Computed values

r²SCAN + Landauer transport gives the Σ5 (001) twist grain boundary in CsCl-type IrAl (remark: this method missed its lab check on pure metals' clean boundaries; a lower structure may exist; may not be converged) a specific resistance of 14.7 fΩ m², a mean electron reflection probability of 82.7 % and an area-normalized Landauer conductance of 0.05629 ×10¹⁵ S/m².

r²SCAN + Landauer transport predicts that the fcc Rh(111) / L12 Al3Sc(111) junction (listed from the bottom up, matched at 13:3 surface cells, strained by up to 1.7%, each crystal's close-packed rows turned from the last one's by 16°) (remark: this method missed its lab check on sharp joins of pure metals; an idealized interface; it has moments that may be an artifact) has a specific resistance of 1.29 fΩ m², a ⟨R⟩ for electrons impinging from the bottom Rh lead of 81.1 %, a R̄ (incident from the upper Al3Sc) of 24.8 % and an area-normalized Landauer conductance of 0.4114 ×10¹⁵ S/m².

r²SCAN + Landauer transport gives the Σ73 (830)[001] symmetric tilt grain boundary in fcc Ir (remark: this method missed its lab check; may not be converged) a specific resistance of 0.751 fΩ m², a mean electron reflection probability of 60.6 % and an area-normalized Landauer conductance of 0.8063 ×10¹⁵ S/m².

PBEsol + SOC + Landauer transport gives the bcc tungsten (55-1)/(117) grain boundary (Σ3, asymmetric tilt about [1-10]) (remark: the same calculation in r2SCAN missed its lab check) a specific resistance of 1.74 fΩ m², an average electron reflection coefficient, incident from the (55-1) grain of 56.2 %, an average electron reflection coefficient, incident from the (117) grain of 59.2 % and an area-normalized Landauer conductance of 0.3323 ×10¹⁵ S/m².

LAK + Landauer transport predicts that the Σ39 (111) twist grain boundary in fcc Rh (remark: the same calculation in r2SCAN missed its lab check) has a specific resistance of 0.289 fΩ m², a mean electron reflection probability of 39.2 % and an area-normalized Landauer conductance of 1.357 ×10¹⁵ S/m².

PBEsol + Landauer transport gives the C40-TaSi2(0001)/O (3.4 nm⁻²)/C40-TaSi2(0001) structure (listed from the bottom up, close-packed rows parallel) (remark: the same calculation in r2SCAN missed its lab check on sharp joins of pure metals; an idealized interface) a specific resistance of 2.27 fΩ m², a mean electron reflection probability of 44.1 % and an area-normalized Landauer conductance of 0.1941 ×10¹⁵ S/m².

LAK + Landauer transport predicts that the Σ59 (7-13)[11-2] symmetric tilt grain boundary in CsCl-type NiAl (remark: the same calculation in r2SCAN missed its lab check on pure metals' clean boundaries) has a specific resistance of 0.737 fΩ m², a mean electron reflection probability of 42.7 % and an area-normalized Landauer conductance of 0.5793 ×10¹⁵ S/m².

PBEsol + Landauer transport predicts that the Σ25 (534)[11-2] symmetric tilt grain boundary in fcc Cu (remark: the same calculation in r2SCAN missed its lab check) has a specific resistance of 0.222 fΩ m², a mean electron reflection probability of 19.9 % and an area-normalized Landauer conductance of 0.8980 ×10¹⁵ S/m².

PBEsol + Landauer transport predicts that the Σ5 (210)[001] symmetric tilt grain boundary in rock-salt HfN (remark: the same calculation in r2SCAN missed its lab check on pure metals' clean boundaries) has a specific resistance of 0.898 fΩ m², a mean electron reflection probability of 50.4 % and an area-normalized Landauer conductance of 0.5605 ×10¹⁵ S/m².

LAK + Landauer transport gives the Σ49 (853)[-111] symmetric tilt grain boundary in bcc Ta (remark: the same calculation in r2SCAN missed its lab check) a specific resistance of 0.834 fΩ m², a mean electron reflection probability of 57.8 % and an area-normalized Landauer conductance of 0.6930 ×10¹⁵ S/m².

r²SCAN + Landauer transport gives the 41° (1 0 -1 -2)/(-1 6 -5 -16) asymmetric GB in hcp Ru (remark: this method missed its lab check) a specific resistance of 0.696 fΩ m², an average electron reflection coefficient, incident from the (1 0 -1 -2) grain of 54.7 %, an average electron reflection coefficient, incident from the (-1 6 -5 -16) grain of 55.2 % and an area-normalized Landauer conductance of 0.7898 ×10¹⁵ S/m².

r²SCAN + Landauer transport gives the asymmetric 43.1° grain boundary (3 -15 5)/(13 -9 3) (Σ37) in L12 Al3Sc (remark: this method missed its lab check on pure metals' clean boundaries) a specific resistance of 1.93 fΩ m², an average electron reflection coefficient, incident from the (3 -15 5) grain of 52.7 %, an average electron reflection coefficient, incident from the (13 -9 3) grain of 52.0 % and an area-normalized Landauer conductance of 0.2716 ×10¹⁵ S/m².

PBEsol + Landauer transport gives the W2N (fcc metal with ordered N in half of its octahedral holes)(001) / bcc W(110) junction (listed from the bottom up, matched at 3:8 surface cells, strained by up to 2.3%, each crystal's close-packed rows turned from the last one's by 8°) (remark: the same calculation in r2SCAN missed its lab check on sharp joins of pure metals; an idealized interface; may not be converged; a lower structure may exist) a specific resistance of 2.96 fΩ m², a mean electron reflection coefficient for incidence from the bottom W2N layer of 68.2 %, an average reflection probability R for electrons incident from the upper W side of 73.6 % and an area-normalized Landauer conductance of 0.2392 ×10¹⁵ S/m².

LAK + Landauer transport predicts that Mo substituting for Si at the asymmetric 60° grain boundary (-9 3 4)/(-5 -1 20) in C11b MoSi2 (lowest arrangement found, 3.32 antisite atoms per nm²) (remark: the same calculation in r2SCAN missed its lab check on pure metals' clean boundaries; sensitive to the cell, as the crystal has few channels; may not be converged) has a specific resistance of 33.7 fΩ m², an average electron reflection coefficient, incident from the (-9 3 4) grain of 77.7 %, an average electron reflection coefficient, incident from the (-5 -1 20) grain of 80.5 % and an area-normalized Landauer conductance of 0.02351 ×10¹⁵ S/m².

PBEsol + Landauer transport gives the (032) twin boundary in C54 TiSi2 (with a the shortest axis and c the longest) (remark: the same calculation in r2SCAN missed its lab check on pure metals' clean boundaries; its magnetic state is unsure) a specific resistance of 1.77 fΩ m², a mean electron reflection probability of 52.2 % and an area-normalized Landauer conductance of 0.2945 ×10¹⁵ S/m².

PBEsol + Landauer transport predicts that 12.3 F atoms per nm² between two MnP-type NiSi(010) crystals (listed from the bottom up, close-packed rows parallel) (remark: the same calculation in r2SCAN missed its lab check on sharp joins of pure metals; an idealized interface) has a specific resistance of 13.3 fΩ m², a mean electron reflection probability of 88.3 % and an area-normalized Landauer conductance of 0.06635 ×10¹⁵ S/m².

PBEsol + Landauer transport gives the Σ17 (334)[1-10] symmetric tilt grain boundary in bcc Nb (remark: the same calculation in r2SCAN missed its lab check) a specific resistance of 0.512 fΩ m², a mean electron reflection probability of 49.3 % and an area-normalized Landauer conductance of 0.9619 ×10¹⁵ S/m².

PBEsol + Landauer transport predicts that the Σ3 (112)[1-10] symmetric tilt grain boundary in fcc Au (remark: the same calculation in r2SCAN missed its lab check) has a specific resistance of 0.205 fΩ m², a mean electron reflection probability of 15.0 % and an area-normalized Landauer conductance of 0.7347 ×10¹⁵ S/m².

PBEsol + Landauer transport gives the (312) twin boundary in C11b WSi2 (remark: the same calculation in r2SCAN missed its lab check on pure metals' clean boundaries; sensitive to the cell, as the crystal has few channels) a specific resistance of 6.11 fΩ m², a mean electron reflection probability of 47.5 % and an area-normalized Landauer conductance of 0.07780 ×10¹⁵ S/m².

r²SCAN + Landauer transport predicts that the hcp Ru(0001) / one sheet of graphene / CsCl-type NiAl(110) junction (listed from the bottom up, matched at 15:18:8 surface cells, strained by up to 2.6%, each crystal's close-packed rows turned from the last one's by 18° then 19°, taking the sheet's zigzag rows) (remark: this method missed its lab check on sharp joins of pure metals; an idealized interface; a lower structure may exist) has a specific resistance of 6.44 fΩ m², a ⟨R⟩ for electrons impinging from the bottom Ru lead of 91.9 %, a R̄ (incident from the upper NiAl) of 86.5 % and an area-normalized Landauer conductance of 0.1385 ×10¹⁵ S/m².

LAK + Landauer transport predicts that the Σ9 (110)/(-7-78)[1-10] asymmetric tilt grain boundary in bcc Mo (remark: the same calculation in r2SCAN missed its lab check) has a specific resistance of 1.10 fΩ m², an average electron reflection coefficient, incident from the (110) grain of 54.6 %, an average electron reflection coefficient, incident from the (-7-78) grain of 56.4 % and an area-normalized Landauer conductance of 0.5062 ×10¹⁵ S/m².

PBEsol + Landauer transport gives the Σ17 (223)[1-10] symmetric tilt grain boundary in CsCl-type RhAl (remark: the same calculation in r2SCAN missed its lab check on pure metals' clean boundaries) a specific resistance of 2.95 fΩ m², a mean electron reflection probability of 56.0 % and an area-normalized Landauer conductance of 0.1900 ×10¹⁵ S/m².

LAK + Landauer transport gives the (301)[010] symmetric tilt grain boundary in θ-CuAl2 (remark: the same calculation in r2SCAN missed its lab check on pure metals' clean boundaries; may include another fault beside the boundary) a specific resistance of 1.00 fΩ m², a mean electron reflection probability of 48.1 % and an area-normalized Landauer conductance of 0.4794 ×10¹⁵ S/m².

PBEsol + Landauer transport predicts that the bcc Mo(110) / L12 Al3Li(111) junction (listed from the bottom up, matched at 12:3 surface cells, strained by up to 2.5%, close-packed rows parallel) (remark: the same calculation in r2SCAN missed its lab check on sharp joins of pure metals; an idealized interface) has a specific resistance of 1.32 fΩ m², a ⟨R⟩ for electrons impinging from the bottom Mo lead of 63.4 %, a R̄ (incident from the upper Al3Li) of 52.5 % and an area-normalized Landauer conductance of 0.4405 ×10¹⁵ S/m².